Relaxed structures from a DFT study of these cases:
- a Ga dangling bond (backed by three N) with added SH near the interface of SiO2 on the polar faces of GaN
- a Ga dangling bond (backed by three N) near the interface of SiO2 on the polar faces of GaN

They can include metastable forms and reference structures, such as a clean host or a free molecule. Learned potentials proposed many of the starting structures, and made any amorphous part.

A periodic cell (Ga79H6N75O73SSi33, charge +2), relaxed in r2SCAN:
267
Lattice="11.4786 0 0 -0.4415 11.4701 0 0.483 -0.349 25.1699" pbc="T T T"
N 2.292 8.865 0.44
N 8.451 7.222 0.516
N 4.587 11.128 0.603
N 9.371 4.204 0.708
N 3.211 5.754 0.724
N 0.107 6.501 0.723
N 5.401 8.028 0.69
N 6.239 4.902 0.75
N 10.702 9.582 0.831
N 7.716 10.367 0.844
N 1.881 0.481 0.851
N 10.306 1.208 0.91
N 7.186 1.945 0.896
N 1 3.492 0.854
N 4.098 2.746 0.968
Ga 10.243 7.756 1.249
Ga 4.062 9.365 1.209
Ga 3.713 0.904 1.334
Ga 8.003 5.452 1.263
Ga 1.869 7.081 1.261
Ga 7.187 8.565 1.32
Ga 1.021 10.11 1.314
Ga 6.751 0.131 1.37
Ga 8.966 2.451 1.426
Ga 2.752 4.019 1.439
Ga 11.111 4.761 1.36
Ga 4.986 6.222 1.369
Ga 0.556 1.726 1.492
Ga 5.869 3.206 1.519
Ga 9.447 10.909 1.488
N 4.077 9.341 3.223
N 6.738 0.146 3.34
N 3.67 0.917 3.329
N 11.135 4.751 3.33
N 8.045 5.522 3.265
N 4.97 6.281 3.32
N 1.883 7.07 3.257
N 10.239 7.801 3.253
N 7.175 8.559 3.283
N 1.011 10.094 3.287
N 0.573 1.707 3.421
N 8.937 2.465 3.388
N 5.855 3.217 3.44
N 2.754 4.005 3.38
N 9.406 10.87 3.42
Ga 1.904 0.406 3.945
Ga 3.2 5.799 3.946
Ga 0.107 6.55 3.897
Ga 8.493 7.288 3.927
Ga 5.397 8.074 3.91
Ga 2.336 8.838 3.922
Ga 10.73 9.566 3.936
Ga 4.531 11.104 3.945
Ga 10.276 1.2 4.002
Ga 7.176 1.925 3.994
Ga 4.072 2.704 3.991
Ga 0.987 3.502 3.991
Ga 9.362 4.266 3.951
Ga 6.299 5.022 3.969
Ga 7.62 10.342 3.95
N 1.888 0.413 5.912
N 7.158 1.944 5.942
N 0.986 3.493 5.938
N 9.36 4.274 5.918
N 6.285 5.03 5.931
N 3.21 5.796 5.911
N 0.113 6.553 5.898
N 8.491 7.308 5.911
N 5.405 8.076 5.9
N 2.337 8.847 5.904
N 10.734 9.588 5.91
N 7.615 10.355 5.917
N 4.53 11.115 5.927
N 10.274 1.198 5.96
N 4.067 2.723 5.956
Ga 3.642 0.924 6.541
Ga 0.582 1.696 6.538
Ga 8.922 2.478 6.514
Ga 5.847 3.242 6.544
Ga 2.744 4.022 6.542
Ga 11.135 4.76 6.518
Ga 1.889 7.065 6.513
Ga 10.256 7.822 6.521
Ga 7.164 8.583 6.539
Ga 1.014 10.115 6.54
Ga 9.391 10.86 6.506
Ga 6.738 0.16 6.551
Ga 8.036 5.533 6.564
Ga 4.968 6.299 6.563
Ga 4.096 9.34 6.561
N 6.747 0.171 8.523
N 3.638 0.938 8.51
N 0.597 1.69 8.511
N 8.903 2.485 8.454
N 5.839 3.256 8.51
N 2.719 4.043 8.501
N 11.133 4.747 8.493
N 8.015 5.532 8.548
N 1.899 7.071 8.485
N 10.246 7.842 8.524
N 7.163 8.598 8.52
N 1.026 10.134 8.537
N 9.403 10.866 8.467
N 4.969 6.299 8.555
N 4.102 9.344 8.564
Ga 10.253 1.219 8.992
Ga 0.127 6.543 8.995
Ga 7.156 1.973 9.128
Ga 4.05 2.758 9.058
Ga 0.983 3.472 9.142
Ga 9.353 4.24 9.094
Ga 8.454 7.314 9.123
Ga 2.318 8.838 9.135
Ga 10.74 9.645 9.107
Ga 7.652 10.379 9.143
Ga 4.535 11.164 9.115
Ga 1.908 0.436 9.207
Ga 6.251 5.008 9.227
Ga 3.205 5.792 9.176
Ga 5.436 8.06 9.196
N 10.223 1.246 10.878
N 0.115 6.566 10.949
N 3.992 2.806 10.953
N 7.126 1.984 11.096
N 9.351 4.233 11.05
N 8.463 7.317 11.136
N 2.338 8.827 11.147
N 7.726 10.4 11.099
N 4.521 11.179 11.108
N 0.918 3.445 11.171
N 3.189 5.802 11.155
N 5.46 8.081 11.233
N 10.796 9.625 11.162
N 1.938 0.446 11.297
N 6.221 4.995 11.274
Ga 10.249 7.837 11.337
Ga 11.098 4.791 11.516
Ga 4.121 9.38 11.491
Ga 9.501 10.983 11.647
Ga 6.784 0.185 11.709
Ga 3.756 1.087 11.741
Ga 0.43 1.597 11.684
Ga 8.914 2.441 11.686
Ga 5.726 3.147 11.731
Ga 8.034 5.492 11.721
Ga 1.847 7.039 11.658
Ga 2.712 3.997 11.803
Ga 7.237 8.669 11.878
Ga 1.073 10.116 11.939
Ga 4.924 6.307 11.965
O 10.982 0.321 13.154
O 4.888 2.026 13.191
H 2.666 3.964 13.334
O 11.062 5.665 13.37
O 6.213 11.267 13.441
O 9.015 2.024 13.454
O 8.449 5.311 13.463
O 7.451 8.919 13.667
O 1.391 9.69 13.688
O 4.83 6.407 13.795
S 0.954 6.522 13.947
H 0.375 7.752 14.004
Si 9.87 0.914 14.259
Si 9.699 5.431 14.405
Si 7.107 10.332 14.401
O 8.526 11.111 14.72
Si 4.98 2.342 14.81
O 2.899 7.839 14.801
O 6.1 3.543 14.889
Si 2.355 9.402 14.949
O 3.633 10.393 14.921
Si 3.971 6.605 15.145
O 10.039 4.119 15.207
O 3.509 2.775 15.335
O 9.747 6.77 15.301
O 2.993 5.328 15.392
O 10.663 1.588 15.496
O 5.42 1.075 15.69
O 0.984 3.497 15.739
O 6.157 10.174 15.717
Si 2.545 3.891 15.998
O 7.482 5.751 15.953
Si 4.762 10.962 15.976
Si 10.927 3.08 16.074
Si 6.816 4.25 16.177
O 1.561 9.499 16.325
Si 8.584 6.885 16.447
O 4.817 6.864 16.528
O 8.243 8.458 16.636
O 7.892 3.222 16.789
O 10.527 9.82 16.842
O 5.611 4.478 17.232
Si 0.505 9.55 17.538
Si 9.05 9.603 17.492
O 4.202 10.733 17.466
O 10.368 3.177 17.599
O 2.672 3.972 17.573
O 8.135 10.924 17.682
Si 5.287 5.953 17.84
O 9.157 6.387 17.867
Si 8.81 3.117 18.139
O 0.536 8.122 18.314
O 0.926 10.769 18.525
O 6.643 6.41 18.641
O 8.524 1.746 18.911
Si 2.773 4.816 18.939
O 4.068 5.804 18.875
Si 4.848 -0.231 19.007
Si 7.993 0.226 19.012
O 9.406 9.139 19.005
O 6.403 0.168 19.106
O 8.363 4.319 19.138
Si 8.162 5.93 19.077
O 1.474 5.751 19.158
O 3.999 1.132 19.254
Si 1.004 7.238 19.602
O 2.938 3.641 20.008
O 3.982 10.011 19.994
Si 1.188 -0.163 20.061
O 1.666 1.367 20.282
Si 3.147 2.066 20.292
O 2.277 7.979 20.259
O 8.118 10.967 20.347
Si 9.447 10.056 20.359
O 10.671 11.107 20.436
O 8.608 6.612 20.455
O 11.246 7.045 20.648
Si 2.846 9.333 20.948
O 1.632 10.398 21.052
Si 9.797 7.322 21.308
O 9.555 8.915 21.478
O 3.983 2.156 21.662
O 5.359 0.023 22.329
O 3.239 8.921 22.474
Si 4.85 1.46 22.811
O 9.665 6.728 22.831
O 5.738 8.954 23.399
O 4.91 4.457 23.519
O 11.067 4.582 23.549
O 1.106 7.655 23.513
O 6.059 2.231 23.579
O 9.765 2.229 23.631
O 8.36 4.421 23.64
O 2.32 5.046 23.566
O 1.123 1.202 23.732
O 6.974 6.562 23.659
O 7.791 -0.245 23.807
O 4.276 6.907 23.802
O 8.334 8.638 23.818
Si 2.277 8.705 23.782
Ga 5.608 10.69 23.775
O 9.919 10.657 23.827
Ga 0.755 5.902 23.925
Si 8.528 7.05 23.94
O 1.637 10.207 23.876
O 3.709 1.027 23.954
Si 9.787 3.771 24.048
Ga 6.601 4.004 23.962
Ga 10.856 0.901 24.098
Si 3.771 5.382 24.092
Si 5.734 7.557 24.084
Si 8.451 10.171 24.238
Si 2.312 0.286 24.256
H 7.638 1.568 25.039
H 1.494 3.096 24.999
H 11.13 9.354 24.983
H 4.656 2.429 25.122

A periodic cell (Ga79H6N75O73SSi33, charge +2), relaxed in r2SCAN:
267
Lattice="11.4786 0 0 -0.4415 11.4701 0 0.483 -0.349 25.1699" pbc="T T T"
N 2.31 8.897 0.438
N 8.466 7.256 0.53
N 4.607 11.165 0.598
N 9.391 4.236 0.707
N 6.259 4.937 0.746
N 3.232 5.787 0.723
N 0.124 6.53 0.725
N 5.421 8.066 0.69
N 10.724 9.617 0.83
N 7.736 10.404 0.842
N 1.904 0.514 0.851
N 10.328 1.239 0.908
N 7.209 1.98 0.892
N 1.023 3.526 0.853
N 4.124 2.781 0.966
Ga 4.083 9.402 1.207
Ga 3.738 0.939 1.334
Ga 8.023 5.483 1.267
Ga 1.889 7.114 1.257
Ga 10.265 7.79 1.251
Ga 7.206 8.604 1.326
Ga 1.043 10.144 1.315
Ga 6.772 0.167 1.368
Ga 8.989 2.483 1.426
Ga 2.776 4.053 1.436
Ga 11.131 4.791 1.362
Ga 5.009 6.257 1.368
Ga 0.578 1.76 1.49
Ga 5.895 3.243 1.519
Ga 9.467 10.942 1.488
N 1.913 7.108 3.249
N 4.109 9.378 3.221
N 6.77 0.184 3.34
N 3.701 0.955 3.328
N 11.162 4.785 3.33
N 8.074 5.557 3.265
N 5.003 6.318 3.318
N 10.267 7.838 3.25
N 7.205 8.597 3.284
N 1.041 10.131 3.286
N 0.602 1.743 3.419
N 8.968 2.5 3.387
N 5.89 3.256 3.439
N 2.785 4.043 3.378
N 9.434 10.907 3.418
Ga 1.935 0.444 3.94
Ga 3.232 5.841 3.94
Ga 0.138 6.587 3.89
Ga 8.523 7.323 3.927
Ga 5.43 8.111 3.914
Ga 2.368 8.873 3.918
Ga 10.758 9.603 3.933
Ga 4.564 11.141 3.941
Ga 10.305 1.235 4.002
Ga 7.21 1.962 3.997
Ga 4.108 2.745 3.984
Ga 1.018 3.539 3.989
Ga 9.388 4.301 3.955
Ga 6.333 5.062 3.976
Ga 7.65 10.377 3.955
N 1.927 0.456 5.91
N 7.202 1.982 5.945
N 4.115 2.768 5.947
N 1.026 3.534 5.938
N 9.389 4.31 5.922
N 6.328 5.074 5.94
N 3.249 5.845 5.903
N 0.152 6.593 5.879
N 8.529 7.343 5.905
N 5.451 8.114 5.904
N 2.378 8.883 5.899
N 10.769 9.628 5.902
N 7.655 10.387 5.921
N 4.572 11.154 5.921
N 10.31 1.235 5.96
Ga 3.689 0.97 6.518
Ga 0.614 1.736 6.528
Ga 8.964 2.514 6.527
Ga 5.895 3.285 6.546
Ga 2.793 4.071 6.522
Ga 11.165 4.807 6.502
Ga 1.919 7.103 6.513
Ga 10.294 7.857 6.514
Ga 1.049 10.15 6.522
Ga 9.429 10.897 6.512
Ga 6.783 0.197 6.55
Ga 8.079 5.58 6.586
Ga 5.006 6.341 6.567
Ga 7.213 8.614 6.557
Ga 4.141 9.377 6.553
N 6.799 0.211 8.519
N 3.696 0.995 8.488
N 0.636 1.736 8.518
N 8.957 2.51 8.474
N 5.899 3.303 8.514
N 2.783 4.103 8.478
N 11.161 4.794 8.463
N 1.926 7.114 8.486
N 10.295 7.877 8.486
N 7.227 8.623 8.542
N 1.068 10.172 8.516
N 9.445 10.903 8.472
N 8.073 5.587 8.578
N 5.01 6.341 8.562
N 4.16 9.383 8.554
Ga 10.294 1.239 9.021
Ga 4.104 2.817 9.045
Ga 0.143 6.585 9.02
Ga 1.971 0.472 9.122
Ga 7.203 2.009 9.138
Ga 1.037 3.556 9.065
Ga 9.399 4.271 9.108
Ga 2.372 8.882 9.104
Ga 10.774 9.653 9.101
Ga 4.586 11.209 9.094
Ga 6.305 5.061 9.234
Ga 3.24 5.855 9.185
Ga 8.553 7.37 9.192
Ga 5.494 8.096 9.202
Ga 7.695 10.41 9.155
N 10.314 1.257 10.944
N 4.05 2.875 10.941
N 0.137 6.555 10.946
N 7.179 2.015 11.111
N 1.005 3.538 11.066
N 9.397 4.235 11.065
N 2.401 8.913 11.115
N 10.844 9.661 11.082
N 7.759 10.435 11.106
N 4.567 11.241 11.07
N 3.214 5.891 11.173
N 8.589 7.381 11.205
N 5.509 8.118 11.247
N 2.012 0.509 11.303
N 6.277 5.054 11.282
Ga 0.569 1.736 11.434
Ga 11.144 4.806 11.524
Ga 4.192 9.443 11.467
Ga 10.407 7.883 11.641
Ga 6.827 0.216 11.718
Ga 3.834 1.152 11.731
Ga 8.97 2.45 11.73
Ga 5.79 3.206 11.719
Ga 8.106 5.547 11.72
Ga 1.844 7.127 11.672
Ga 9.534 10.968 11.687
Ga 2.766 4.076 11.773
Ga 1.088 10.176 11.759
Ga 7.297 8.696 11.899
Ga 4.957 6.349 11.986
O 4.897 2.064 13.18
O 10.731 -0.103 13.329
H 2.616 3.977 13.294
O 6.077 11.204 13.411
O 8.995 1.894 13.46
O 8.517 5.35 13.459
O 11.19 5.251 13.486
S 0.593 7.827 13.593
O 7.405 8.936 13.701
O 1.31 9.404 13.691
O 4.781 6.296 13.814
H 0.442 4.857 14.002
Si 9.75 0.747 14.328
Si 9.739 5.292 14.438
Si 6.945 10.31 14.439
Si 4.939 2.389 14.795
O 6.106 3.529 14.906
O 3.357 10.607 14.906
O 3.184 7.993 14.958
O 8.24 11.162 14.953
Si 2.364 9.356 15.081
Si 3.944 6.556 15.168
O 3.469 2.891 15.263
O 9.888 3.95 15.258
O 2.741 5.435 15.313
O 9.811 6.597 15.383
O 10.656 1.457 15.486
O 5.324 1.116 15.697
O 0.887 3.494 15.669
O 5.886 10.1 15.67
Si 2.444 3.952 15.931
O 7.493 5.631 16.014
Si 4.586 11.02 15.957
Si 10.86 2.949 16.074
Si 6.827 4.14 16.237
O 1.434 9.446 16.342
Si 8.61 6.755 16.482
O 4.794 6.633 16.567
O 8.213 8.323 16.626
O 7.875 3.072 16.827
O 10.423 9.788 16.866
O 5.634 4.308 17.32
O 4.038 10.754 17.446
O 2.621 3.997 17.502
Si 8.945 9.504 17.496
O 10.358 3.022 17.621
Si 0.39 9.527 17.575
O 7.972 10.779 17.7
Si 5.277 5.783 17.904
O 9.152 6.3 17.929
Si 8.798 2.98 18.171
O 0.461 8.116 18.367
O 0.829 10.766 18.526
O 6.626 6.268 18.703
O 8.499 1.609 18.941
Si 2.698 4.762 18.917
O 4.052 5.666 18.939
Si 4.73 -0.242 18.993
Si 7.884 0.119 19.024
O 9.319 9.05 19.008
O 6.29 0.137 19.09
O 1.418 5.726 19.102
Si 8.157 5.809 19.123
O 3.891 1.12 19.247
O 8.376 4.198 19.162
Si 0.965 7.194 19.611
O 2.744 3.559 19.962
O 3.865 10.004 19.978
Si 1.08 -0.237 20.087
Si 3.05 2.02 20.316
O 2.274 7.886 20.253
O 1.602 1.263 20.39
Si 9.348 9.975 20.355
O 7.988 10.84 20.358
O 10.548 11.059 20.418
O 8.605 6.488 20.506
O 11.235 6.985 20.682
Si 2.771 9.27 20.937
O 1.478 10.239 21.035
Si 9.78 7.254 21.329
O 9.507 8.844 21.474
O 3.956 2.178 21.639
O 5.349 0.054 22.318
O 3.221 8.91 22.455
Si 4.846 1.498 22.79
O 9.678 6.722 22.873
O 5.739 8.989 23.395
O 6.066 2.266 23.54
O 4.92 4.487 23.516
O 11.092 4.593 23.548
O 1.095 7.693 23.534
O 9.778 2.251 23.634
O 8.374 4.437 23.638
O 2.334 5.091 23.564
O 1.137 1.23 23.733
O 6.987 6.592 23.666
O 7.805 -0.216 23.798
O 4.294 6.94 23.805
Si 2.282 8.731 23.786
O 8.344 8.665 23.826
Ga 5.62 10.73 23.761
O 9.933 10.682 23.817
Ga 0.761 5.931 23.927
O 1.676 10.246 23.867
O 3.72 1.08 23.951
Si 9.803 3.794 24.048
Ga 6.614 4.032 23.954
Si 8.538 7.08 23.963
Ga 10.873 0.925 24.097
Si 3.787 5.418 24.092
Si 5.749 7.594 24.085
Si 8.465 10.202 24.237
Si 2.332 0.324 24.258
H 7.666 1.602 25.034
H 1.515 3.131 24.998
H 11.151 9.385 24.981
H 4.679 2.462 25.119

A periodic cell (Ga79H6N75O73SSi33, charge +3, net moment 1 μB), relaxed in r2SCAN:
267
Lattice="11.4786 0 0 -0.4415 11.4701 0 0.483 -0.349 25.1699" pbc="T T T"
N 2.306 8.862 0.421
N 8.479 7.243 0.531
N 4.596 11.138 0.595
N 9.395 4.22 0.713
N 3.246 5.75 0.732
N 0.135 6.494 0.715
N 5.411 8.046 0.683
N 1.878 0.469 0.848
N 6.287 4.979 0.791
N 10.71 9.583 0.839
N 7.72 10.381 0.843
N 10.309 1.208 0.906
N 7.198 1.97 0.871
N 4.115 2.749 0.912
N 1.019 3.486 0.857
Ga 4.066 9.38 1.221
Ga 3.713 0.911 1.327
Ga 8.066 5.482 1.33
Ga 1.888 7.082 1.268
Ga 10.28 7.758 1.266
Ga 7.203 8.585 1.341
Ga 1.028 10.1 1.331
Ga 6.762 0.155 1.374
Ga 8.981 2.462 1.436
Ga 2.768 4.01 1.448
Ga 11.141 4.761 1.381
Ga 4.994 6.263 1.423
Ga 0.559 1.723 1.499
Ga 5.882 3.236 1.477
Ga 9.454 10.911 1.499
N 4.09 9.35 3.219
N 6.749 0.161 3.332
N 3.68 0.929 3.311
N 11.155 4.755 3.337
N 8.07 5.534 3.292
N 4.983 6.296 3.344
N 1.902 7.074 3.254
N 10.259 7.804 3.257
N 7.187 8.568 3.289
N 1.026 10.096 3.291
N 0.584 1.709 3.42
N 8.951 2.475 3.387
N 5.868 3.235 3.401
N 2.773 4.008 3.376
N 9.417 10.875 3.423
Ga 0.126 6.554 3.915
Ga 5.411 8.091 3.936
Ga 2.351 8.841 3.935
Ga 10.744 9.573 3.95
Ga 4.541 11.118 3.948
Ga 1.917 0.411 3.952
Ga 10.287 1.205 4.014
Ga 7.185 1.942 3.992
Ga 4.094 2.711 3.992
Ga 1.005 3.501 4.002
Ga 9.386 4.268 3.975
Ga 6.315 5.027 3.983
Ga 3.211 5.802 3.963
Ga 8.513 7.304 3.951
Ga 7.63 10.357 3.961
N 1.9 0.418 5.91
N 7.168 1.954 5.934
N 4.083 2.728 5.949
N 1 3.497 5.94
N 9.375 4.279 5.928
N 6.297 5.035 5.934
N 3.221 5.8 5.917
N 0.127 6.557 5.902
N 8.504 7.317 5.92
N 5.416 8.084 5.909
N 2.349 8.85 5.906
N 10.746 9.594 5.913
N 7.624 10.364 5.918
N 4.54 11.123 5.92
N 10.284 1.204 5.962
Ga 3.653 0.931 6.547
Ga 0.593 1.7 6.549
Ga 8.932 2.483 6.525
Ga 11.15 4.764 6.533
Ga 1.901 7.07 6.527
Ga 10.27 7.828 6.536
Ga 9.402 10.866 6.516
Ga 6.747 0.17 6.556
Ga 5.859 3.248 6.556
Ga 2.757 4.024 6.552
Ga 8.048 5.539 6.576
Ga 4.979 6.305 6.575
Ga 7.176 8.593 6.554
Ga 4.107 9.349 6.572
Ga 1.026 10.121 6.55
N 6.755 0.177 8.522
N 3.646 0.943 8.509
N 0.605 1.693 8.515
N 8.91 2.488 8.459
N 5.848 3.26 8.514
N 2.728 4.045 8.505
N 11.143 4.751 8.5
N 1.908 7.074 8.491
N 10.257 7.845 8.527
N 7.172 8.603 8.525
N 1.035 10.138 8.539
N 9.412 10.87 8.47
N 8.024 5.535 8.552
N 4.978 6.303 8.559
N 4.111 9.349 8.564
Ga 10.262 1.223 9.002
Ga 0.136 6.546 9.009
Ga 7.163 1.977 9.138
Ga 4.059 2.761 9.067
Ga 9.362 4.242 9.104
Ga 8.464 7.318 9.132
Ga 2.328 8.841 9.143
Ga 10.749 9.648 9.116
Ga 4.543 11.169 9.123
Ga 1.917 0.44 9.215
Ga 0.993 3.474 9.154
Ga 6.26 5.011 9.237
Ga 3.214 5.795 9.187
Ga 5.444 8.065 9.204
Ga 7.66 10.385 9.151
N 10.23 1.248 10.885
N 3.998 2.807 10.959
N 0.121 6.568 10.959
N 7.13 1.985 11.102
N 9.357 4.234 11.058
N 8.47 7.318 11.138
N 2.347 8.827 11.149
N 7.732 10.404 11.102
N 4.526 11.182 11.108
N 0.924 3.447 11.177
N 3.195 5.803 11.161
N 5.466 8.084 11.234
N 10.8 9.627 11.159
N 1.943 0.448 11.299
N 6.227 4.996 11.276
Ga 10.255 7.839 11.35
Ga 11.103 4.793 11.528
Ga 4.129 9.384 11.5
Ga 6.789 0.186 11.715
Ga 0.435 1.598 11.692
Ga 8.919 2.442 11.695
Ga 5.731 3.148 11.739
Ga 8.039 5.494 11.727
Ga 1.853 7.04 11.67
Ga 9.505 10.984 11.655
Ga 3.762 1.088 11.75
Ga 2.719 3.997 11.81
Ga 7.243 8.669 11.878
Ga 1.076 10.115 11.934
Ga 4.931 6.309 11.968
O 10.978 0.313 13.161
O 4.882 2.017 13.197
H 2.676 3.954 13.34
O 11.057 5.66 13.377
O 6.202 11.247 13.44
O 9.006 2.011 13.459
O 8.441 5.313 13.47
O 7.461 8.909 13.665
O 1.378 9.669 13.677
O 4.843 6.408 13.796
S 0.953 6.513 13.956
H 0.375 7.743 14.008
Si 9.863 0.903 14.265
Si 9.693 5.423 14.412
Si 7.103 10.318 14.399
O 8.514 11.104 14.728
Si 4.969 2.327 14.818
O 2.897 7.825 14.797
O 6.089 3.526 14.901
Si 2.341 9.384 14.936
O 3.614 10.381 14.91
Si 3.977 6.596 15.141
O 10.027 4.103 15.203
O 9.741 6.754 15.32
O 3.501 2.758 15.353
O 3.001 5.315 15.377
O 10.656 1.575 15.503
O 5.408 1.055 15.692
O 0.976 3.491 15.727
O 6.142 10.149 15.708
Si 2.535 3.888 15.989
O 7.475 5.726 15.969
Si 4.75 10.939 15.959
Si 10.921 3.071 16.071
Si 6.806 4.228 16.19
O 1.526 9.472 16.301
O 4.818 6.852 16.529
Si 8.571 6.864 16.457
O 8.2 8.431 16.635
O 7.882 3.198 16.799
O 10.479 9.788 16.826
O 5.603 4.463 17.248
Si 0.461 9.506 17.502
Si 9.002 9.581 17.481
O 4.188 10.696 17.452
O 10.366 3.174 17.598
O 2.64 3.997 17.568
O 8.089 10.904 17.676
Si 5.286 5.946 17.841
O 9.147 6.383 17.885
Si 8.81 3.102 18.139
O 0.499 8.077 18.276
O 0.882 10.706 18.508
O 6.635 6.395 18.66
O 8.535 1.727 18.913
Si 2.765 4.836 18.93
O 4.063 5.814 18.878
Si 4.817 -0.215 18.968
Si 7.956 0.226 18.996
O 9.358 9.115 18.997
O 6.361 0.222 19.085
O 8.359 4.301 19.144
Si 8.154 5.91 19.087
O 3.931 1.137 19.175
O 1.476 5.768 19.199
Si 0.979 7.255 19.593
Si 1.115 -0.166 20.005
O 2.933 3.646 19.991
O 3.965 10.065 20.014
O 1.524 1.399 20.093
Si 3.014 2.049 20.165
O 2.217 8.056 20.256
Si 9.382 10.037 20.343
O 8.054 10.947 20.335
O 10.617 11.074 20.424
O 8.596 6.57 20.487
O 11.227 7.073 20.646
Si 2.803 9.398 20.941
O 1.624 10.509 21.048
Si 9.779 7.325 21.303
O 9.483 8.907 21.478
O 3.704 1.986 21.621
O 5.484 0.058 22.293
O 3.209 8.995 22.48
Si 4.664 1.362 22.695
O 9.705 6.763 22.852
O 5.871 2.281 23.347
O 5.698 8.947 23.376
O 11.135 4.538 23.538
O 1.161 7.584 23.474
O 4.987 4.336 23.598
O 8.464 4.483 23.594
O 2.38 4.957 23.578
O 1.108 1.195 23.731
O 9.746 2.229 23.656
O 7 6.528 23.688
O 4.361 6.803 23.74
O 7.776 -0.239 23.811
O 8.264 8.635 23.828
Si 2.249 8.704 23.776
O 9.904 10.646 23.815
Ga 5.6 10.681 23.802
O 3.691 0.854 23.913
Ga 0.816 5.852 23.926
O 1.509 10.156 23.894
Ga 6.733 4.5 24.024
Si 8.588 7.074 23.968
Ga 10.84 0.892 24.099
Si 9.844 3.77 24.062
Si 3.811 5.318 24.121
Si 5.739 7.57 24.095
Si 8.439 10.176 24.242
Si 2.246 0.227 24.263
H 7.704 1.589 25.016
H 1.506 3.092 25.002
H 11.143 9.359 24.992
H 4.656 2.445 25.067
